r2SCAN gives a Ga atom (with a share of the trapped electrons; neighbours O at 1.86, 1.87 and 2.00 Å; nearest metal In at 2.68 Å; 2.76 Å from the defect) at interstitial H (charge -1; as a hydroxyl; nearest metals Zn at 2.6 Å, In at 2.8 Å, Ga at 2.8 Å, In at 2.8 Å and Zn at 2.9 Å) in amorphous In-Ga-Zn-O (In:Ga:Zn = 3:1:2) (remark: not checked against measurements; a learned potential made the glass; it may ionize in a larger cell; metals trap two of the electrons, and in HSE06 such forms are almost never as stable as charge +1; without the cell's charged background, about 0.2 eV higher per unit of positive charge; with the core hole its sign may differ) an initial-state chemical shift of the Ga 1s binding energy from its mean in the defect-free film of -0.07 eV and an initial-state Ga 1s core-level binding energy shift relative to the same atom in the defect-free structure of -0.03 eV. r2SCAN predicts that a Ga atom (neighbours O at 1.92, 1.93, 1.98 and 2.06 Å; H at 1.66 Å; nearest metal Zn at 2.88 Å; 1.66 Å from the defect) at an O vacancy holding one H (charge +1; as H on metal; the missing O was bonded to 1 In, 1 Ga and 1 Zn; nearest metals Zn at 2.0 Å, Ga at 2.0 Å, In at 2.9 Å, Ga at 3.1 Å and Ga at 3.2 Å) in amorphous In-Ga-Zn oxide (In:Ga:Zn = 1:2:1) (remark: not checked against measurements; a learned potential made the glass; without the cell's charged background, about 0.2 eV higher per unit of positive charge; with the core hole its sign may differ) has an initial-state chemical shift of the Ga 1s binding energy from its mean in the defect-free film of 0.67 eV and an initial-state Ga 1s core-level binding energy shift relative to the same atom in the defect-free structure of 0.40 eV.